{"compound": "hexagonal CuCo", "space_group": "P6_3/mmc", "method": "revTPSS", "magnetic moment [μB/atom]": 0.8}
{"compound": "hexagonal AgCu3NiCo3", "space_group": "P-6m2", "method": "LAK", "magnetic moment [μB/atom]": 0.8}
{"compound": "orthorhombic SnMnLiO4", "space_group": "Pmc2_1", "system": "spin-polarized, FM", "method": "GGA-PBEsol", "magnetic moment [μB/atom]": 0.6}
{"compound": "cubic RuTiBa2O6", "space_group": "Fm-3m", "method": "r²SCAN", "magnetic moment [μB/atom]": 0.2}
{"compound": "vanadium ditelluride", "system": "two-dimensional structure", "method": "GGA-PBE", "remark": "doubtful", "magnetic moment [μB/atom]": 0.3}
{"compound": "hexagonal Ru5Lu", "space_group": "P6/mmm", "method": "GGA-PBEsol", "magnetic moment [μB/atom]": 0.0}
{"compound": "Ni2MnCl6", "system": "two-dimensional structure", "method": "vdW-DF2", "magnetic moment [μB/atom]": 1.0}
{"compound": "tetragonal Al2CoPt", "space_group": "P4/mmm", "method": "GGA-PBE", "magnetic moment [μB/atom]": 0.2}
{"compound": "tetragonal Mn2HfSr3O9", "space_group": "P4/mmm", "system": "using the Sr3HfTi2O9 cell parameters", "method": "GGA-PBE", "magnetic moment [μB/atom]": 0.4}
{"compound": "rhombohedral V2Al3As3", "space_group": "R32", "method": "DFT-LDA", "magnetic moment [μB/atom]": 0.3}
{"compound": "monoclinic CrFeSi2", "space_group": "P2_1", "method": "GGA-PBEsol", "magnetic moment [μB/atom]": 0.2}
{"compound": "orthorhombic Cr2OSI2", "space_group": "Pmm2", "system": "under an applied pressure of 3 GPa", "method": "r2SCAN+rVV10", "magnetic moment [μB/atom]": 1.0}
{"compound": "CaNi2Ag", "space_group": "I41/amd", "method": "GGA-PBE", "magnetic moment [μB/atom]": 0.0}
{"compound": "orthorhombic calcium manganite", "method": "PW91", "remark": "not the ground state", "magnetic moment [μB/atom]": 0.6}
{"compound": "trigonal copper(II) chloride", "space_group": "P-3m1", "method": "DFT-LDA", "magnetic moment [μB/atom]": 0.3}
{"compound": "tetragonal Fe2CrP", "space_group": "I-4", "method": "GGA-PBE", "magnetic moment [μB/atom]": 0.7}
{"compound": "tetragonal MnHfSr2O6", "space_group": "P4/mmm", "method": "GGA-PBEsol", "remark": "not the ground state", "magnetic moment [μB/atom]": 0.3}
{"compound": "trigonal SbVAs2Cl2", "space_group": "P3m1", "system": "using the SbNbAs2Cl2 cell parameters", "method": "PBE+D3(BJ)", "magnetic moment [μB/atom]": 0.1}
{"compound": "orthorhombic NbV2IrO8", "space_group": "Cmmm", "method": "revPBE", "magnetic moment [μB/atom]": 0.1}
{"compound": "cubic AlFeLa2O6", "space_group": "Fm-3m", "system": "under an applied pressure of 5 GPa", "method": "r²SCAN", "magnetic moment [μB/atom]": 0.5}
{"compound": "cubic Co3V3B", "space_group": "Fd-3m", "method": "GGA-PBE", "magnetic moment [μB/atom]": 0.0}
{"compound": "hexagonal TaMn3Na2O8", "space_group": "P6_3mc", "method": "r²SCAN", "magnetic moment [μB/atom]": 0.9}
{"compound": "orthorhombic MnYNa2F7", "space_group": "Imma", "method": "r²SCAN", "magnetic moment [μB/atom]": 0.0}
{"compound": "hexagonal TiSc6Te2", "space_group": "P-62m", "system": "using the Sc6NiTe2 cell parameters", "method": "GGA-PBEsol", "magnetic moment [μB/atom]": 0.1}
{"compound": "VNbO4", "space_group": "I-4m2", "system": "spins ferromagnetic", "method": "HSE", "magnetic moment [μB/atom]": 0.3}
{"compound": "hexagonal NiCoPd", "space_group": "P-6m2", "method": "revTPSS", "magnetic moment [μB/atom]": 1.0}
{"compound": "monoclinic IrNiCl6", "space_group": "C2", "system": "-4.5% strain along [100], no Poisson relaxation", "method": "PBE+D3(BJ)", "magnetic moment [μB/atom]": 0.1}
{"compound": "cubic manganese chromite", "space_group": "Fd-3m", "method": "r²SCAN", "magnetic moment [μB/atom]": 0.1, "observed": "saturation moment per atom = 0.171 μB (spinel, 4 K)"}
{"compound": "tetragonal Mn2ReCSn", "space_group": "P4/mmm", "method": "PW91", "magnetic moment [μB/atom]": 0.6}
{"compound": "tetragonal NiCo7Fe8", "space_group": "P4/mmm", "system": "(001) in-plane biaxial strain of -2%", "method": "r2SCAN+rVV10", "magnetic moment [μB/atom]": 2.3}
{"compound": "orthorhombic V4Sb2O9", "space_group": "Pbam", "method": "r²SCAN", "magnetic moment [μB/atom]": 0.5}
{"compound": "hexagonal MoVTe4", "space_group": "P-6m2", "method": "GGA-PBEsol", "magnetic moment [μB/atom]": 0.1}